{"formula": "monoclinic AlBN2", "sg": "No. 6", "xc": "rev-vdW-DF2", "theoretical minimum direct energy gap [eV]": 3.066}